Simulation summary

SiMe4 adsorbed on dried amorphous SiO2, with strained, exposed Si and 1.4 free OH per nm², coverage 0.69 per nm², intact by r²SCAN+rVV10 (remark: this method missed its lab check; one small patch, and a learned potential made the glass; the surface is metastable, as it has a lower form) → adsorption energy, defined as E(adsorbate/surface) − E(surface) − E(free adsorbate) -0.47 eV